At the r2SCAN+rVV10 level, a CuInP2S6-type monolayer of CuGaP2Se6 at the transition state of uniform reversal with its dipole like the polar form's (the polar form is taken with its dipole pointing up, in an applied vertical field D/ε0, positive upward, atoms held fixed) (remark: not checked against measurements) shows an energy relative to its polar form at -2 V/nm of 75.98 meV per 10-atom cell, an energy relative to its polar form at -1 V/nm of 82.67 meV per 10-atom cell, an energy relative to its polar form at -0.4 V/nm of 86.74 meV per 10-atom cell, an energy relative to its polar form at 0 V/nm of 89.49 meV per 10-atom cell, an energy relative to its polar form at 0.4 V/nm of 92.26 meV per 10-atom cell and an energy relative to its polar form at 1 V/nm of 96.46 meV per 10-atom cell.
According to DFT-LDA, a CuInP2S6-type monolayer of CuGaP2S6 at the transition state of uniform polarization reversal (the polar form is taken with its dipole pointing up, in an applied vertical field D/ε0, positive upward, atoms held fixed) (remark: not checked against measurements) has an energy relative to its polar form at -2 V/nm of 151.42 meV per 10-atom cell, an energy relative to its polar form at -1 V/nm of 158.39 meV per 10-atom cell, an energy relative to its polar form at -0.4 V/nm of 162.65 meV per 10-atom cell, an energy relative to its polar form at 0 V/nm of 165.51 meV per 10-atom cell, an energy relative to its polar form at 0.4 V/nm of 168.40 meV per 10-atom cell and an energy relative to its polar form at 1 V/nm of 172.77 meV per 10-atom cell.